Computed values

GFN1-xTB (tight binding) predicts that Al4As3Sb (space group Cm) (remark: without LO-TO splitting) has a highest Γ-point phonon frequency of 367 1/cm.